## 2D Si₂SeTe (SnS prototype), top Si+Se, bottom Si+Te, uniform polarization reversal at fixed lattice, at the transition state
r²SCAN+rVV10 results
remark: not checked against measurements
minimum Si–Se distance for 5-fold coordinated Si: 2.37 angstrom
longest Si–Se bond length (5-fold coordinated Si): 3.32 angstrom
minimum Si–Te distance for 5-fold coordinated Si: 2.65 angstrom
longest Si–Te bond length (5-fold coordinated Si): 3.22 angstrom